Simulation summary

With r²SCAN, we obtain for barium palladium germanide (BaPd2Ge3) (space group Cmcm) a states at the Fermi level per eV per atom of its element (Ba 5d) of 0.48, a states at the Fermi level per eV per atom of its element (Pd 4d) of 0.35, a states at the Fermi level per eV per atom of its element (Ge 4s) of 0.064 and a states at the Fermi level per eV per atom of its element (Ge 4p) of 0.56.